C7H4Cl2O (P21), pressure: 2 GPa | rVV10 (remark: without LO-TO splitting) | ω_max(Γ): 3147 cm-1
Y3ScO6 (R-3), pressure: 4 GPa | HSE | calculated electronic band gap: 6.35 eV
HfSi3C4 (P-43m), Imm2 order with 50% unlike pairs | M06-HF | strong-absorption edge at α = 10 × 10⁴ cm⁻¹: 8.283 eV | reflectance at 589 nm: 15.61 % | refractive index at 589 nm: 2.306 | imaginary part of the refractive index at 589 nm: 0.000 | refractive index at 193 nm: 2.671 | imaginary part of the refractive index at 193 nm: 0.000
AsCl3 (R-3), pressure: 2 GPa | DFT-LDA | calculated electronic band gap: 3.41 eV
ThCuSbO (P4/nmm) | LAK (remark: doubtful: it includes the strain energy of another functional's geometry) | ΔH_f: -1.91 eV per atom
K2NiF4-type Ca2GeO4, +0.75% equibiaxial strain in (100) | r²SCAN | strong-absorption edge at α = 10 × 10⁴ cm⁻¹: 5.240 eV | reflectance at 589 nm: 10.31 % | refractive index at 589 nm: 1.946 | imaginary part of the refractive index at 589 nm: 0.000 | refractive index at 193 nm: 2.526 | imaginary part of the refractive index at 193 nm: 0.415
PbGeTe6 (P4/mmm) | HSE | calculated electronic band gap: 0.00 eV
C8H14O4 (P1), at 0.5 GPa | HSE06+D3(BJ) | calculated lowest direct bandgap: 6.892 eV | hole conductivity effective mass (directional harmonic mean): 2.764 m₀